Computed values

Nb1 Te4 Tl3 (I-43m); r2SCAN+rVV10; net magnetic moment: 0.00 μB per atom
Cu1 F4 Fe1 (C2/m); r2SCAN+U; net magnetic moment: 0.00 μB per atom
Ca2 N2 Pa1 (P-3m1); vdW-DF-cx; net magnetic moment: 0.00 μB per atom
Cr1 O6 Sr1 Te1 (C2); r2SCAN+U+rVV10; net magnetic moment: 0.00 μB per atom
Ba1 O6 Pb1 Te1 (P312); DFT (r2SCAN); net magnetic moment: 0.00 μB per atom
Fe2 Ge1 W1 (Fm-3m); DFT-PBE; net magnetic moment: 0.47 μB per atom
Cu8 Na2 Se5 (P3m1); hybrid DFT (HSE06); net magnetic moment: 0.00 μB per atom
(CH5N)(S6)2 (P1); rev-vdW-DF2; net magnetic moment: 0.00 μB per atom
Na3 S4 Sb1 (I-42m); DFT-PBE; net magnetic moment: 0.00 μB per atom
Lu1 Mg2 O6 Ta1 (Cm); hybrid DFT (HSE06); net magnetic moment: 0.00 μB per atom
ZnCoVO4 (Imma); r2SCAN+U; net magnetic moment: 0.00 μB per atom
Rh1 V1 (Pm-3m); DFT (r2SCAN); net magnetic moment: 0.98 μB per atom